First-principles data

Mo incorporated at one Si lattice site in the uppermost plane of the Si-terminated (111) facet of C54 TiSi2 (crystal axes a, b, c in order of increasing length) was studied in r²SCAN+rVV10 on rescaled rev-vdW-DF2 geometries (remark: the same calculation in rev-vdW-DF2 missed its lab check on pure metals; the clean surface is partly reconstructed), where its substitution energy (Mo taken from solid Mo, Si returned to solid Si) equals 1.90 eV and its segregation energy (from the like site 4.4 Å deep, negative if this site is favored) equals 0.23 eV.
gaseous SiF(OH) (name: fluoro(hydroxo)silicon) was studied in ωB97X-D3(BJ), where its harmonic wavenumber (mode 1 of 6 in ascending order) equals 332 cm-1, its harmonic wavenumber (mode 2 of 6 in ascending order) equals 505 cm-1, its harmonic wavenumber (mode 3 of 6 in ascending order) equals 752 cm-1, its harmonic wavenumber (mode 4 of 6 in ascending order) equals 836 cm-1, its harmonic wavenumber (mode 5 of 6 in ascending order) equals 906 cm-1 and its harmonic wavenumber (mode 6 of 6 in ascending order) equals 3863 cm-1.
Within B2GP-PLYP-D3(BJ)//ωB97X-D3(BJ), the gas-phase dissociative electron attachment e⁻ + RhFCl → RhF⁻ + Cl (remark: not checked against measurements; a ground state's spin is unsure) is found to have a thermochemical threshold energy at 0 K of 2.20 eV.
a freestanding (100)-oriented film of rocksalt MgO (Fm-3m, 8 cation layers thick) (2×2 surface unit cell, area 35 Å², H2O adsorbed on both sides, 5 on each) was studied in one-shot HSE06 on r²SCAN+rVV10 orbitals and geometries (remark: not checked against measurements; some molecules are loosely bound and turn easily; sensitive to the arrangement of H), where its change in ionisation energy from the bare film (from the bulk band edge, mean of both faces) equals -0.89 eV.
Within B2GP-PLYP-D3(BJ)//ωB97X-D3(BJ), the appearance of F⁺ from gaseous BrF2 under electron impact (co-products: BrF + 2 e⁻) (remark: not checked against measurements) is found to have a thermochemical threshold energy at 0 K of 18.63 eV.
the gas-phase reaction Ru(C2H5)Cp(CO) + SiF(OH)(OSiH3)2 → RuH(OSiF(OSiH3)2)(C2H5)Cp(CO) (second reactant: a molecular model of a silanol beside a fluoride; surface modeled: silica) was studied in ωB97X-D3(BJ) (remark: a species has a lower, rearranged form), where its reaction entropy at 298 K and 1 bar equals -208.5 J/(mol K) and its zero-point contribution to the reaction enthalpy equals 5.6 kJ/mol.
Interstitial O in PtAl2 (Fm-3m) (most stable site, O next to 2 Al and 1 Pt) was studied in r²SCAN (remark: rough, from a coarse k-mesh), where its relaxation volume equals 11.4 Å³.
An O atom (bonded to 1 In and 2 Ga; 3.98 Å from the defect) at an O vacancy holding one H (charge -1; as H on metal; the missing O was bonded to 1 In, 2 Ga and 1 Zn; nearest metals Ga at 1.6 Å, In at 1.8 Å, Ga at 2.1 Å, Zn at 2.6 Å and Zn at 3.6 Å) in amorphous In-Ga-Zn-O (In:Ga:Zn = 1:2:1) was studied in r²SCAN (remark: not checked against measurements; a learned potential made the glass; metals trap two of the electrons, and in HSE06 such forms are almost never as stable as charge +1; without the cell's charged background, about 0.2 eV higher per unit of positive charge; with the core hole its sign may differ), where its initial-state O 1s binding-energy shift (relative to its element's mean in the defect-free film) equals 0.00 eV and its initial-state O 1s binding-energy shift (relative to the same atom without the defect) equals 0.19 eV.